Computed values

Eu2O2I in I4/mmm, No. 139 by r2SCAN → formation energy -2.9 eV/atom
RaUN2 in R-3m, No. 166 by r2SCAN → density 10.93 g/cm³, energy above competing phases 100 meV/atom, cohesive energy 5.30 eV/atom, states at Fermi level 0.39 per eV per atom
SrInIO6 in P312, No. 149 by HSE06+D3 → net magnetic moment 0.0 μB/atom
GaAs-based alloy (GaP fraction: 20%, dopant: Mg, doping level: 10^18.2/cm³, growth temp.: 850 °C, anion share: 0.5) by VASP (PBEsol with hybrid band edges) → supersaturation -0.183 eV
Si: silicon with 3 C, 1 O and 1 H added, in charge state −1, structure 8a3379 by our DFT code (PBEsol) → energy from the start -1.50 eV
Sc2CCl2 in R3m, No. 160 by r2SCAN+rVV10 → volume 18 Å³/atom
CeThN3H in P3m1, No. 156 by r2SCAN+rVV10 → formation energy -1.4 eV/atom
Sr2SiSe4 in P2_1, No. 4 by r2SCAN+rVV10 → static dielectric constant 12